First-principles data

compound	space group	method	result
Sc-Ti compound ScTi3	#59	r2SCAN	average Bader charge of Sc 1.16 e; average Bader charge of Ti -0.39 e
Na2Sc2Sb2O	I4/mmm	r2SCAN	average Bader charge of Na 0.83 e; average Bader charge of Sc 1.68 e; average Bader charge of Sb -1.77 e; average Bader charge of O -1.48 e
protactinium copper silicide Pa3Cu2Si4	#12	r2SCAN	average Bader charge of Pa 1.57 e; average Bader charge of Cu -0.83 e; average Bader charge of Si -0.76 e
C12H14O2	#2	r2SCAN+rVV10	average Bader charge of C 0.13 e; average Bader charge of H 0.06 e; average Bader charge of O -1.18 e
VCuAu2	P4/mmm	r2SCAN	average Bader charge of V 1.10 e; average Bader charge of Cu 0.29 e; average Bader charge of Au -0.70 e
silver palladium fluoride Ag2PdF4	#14	r2SCAN	average Bader charge of Ag 0.79 e; average Bader charge of Pd 1.08 e; average Bader charge of F -0.66 e
La-Co-Pd-Ga compound LaCoPd2Ga4	#166	r2SCAN	average Bader charge of La 1.48 e; average Bader charge of Co -0.08 e; average Bader charge of Pd -0.91 e; average Bader charge of Ga 0.10 e
Ba6H8S	#148	r2SCAN	average Bader charge of Ba 1.33 e; average Bader charge of H -0.80 e; average Bader charge of S -1.48 e
Na3LiHf2Se6	C2/m	r2SCAN	average Bader charge of Na 0.86 e; average Bader charge of Li 0.91 e; average Bader charge of Hf 2.15 e; average Bader charge of Se -1.30 e
bismuth copper sulfide Bi5CuS8	#5	r2SCAN	average Bader charge of Bi 1.33 e; average Bader charge of Cu 0.60 e; average Bader charge of S -0.91 e
Mg2TiGeN4	#31	r2SCAN	average Bader charge of Mg 1.70 e; average Bader charge of Ti 2.04 e; average Bader charge of Ge 2.04 e; average Bader charge of N -1.87 e
Zr2MnNi3	P63/mmc	r2SCAN	average Bader charge of Zr 1.35 e; average Bader charge of Mn -0.02 e; average Bader charge of Ni -0.90 e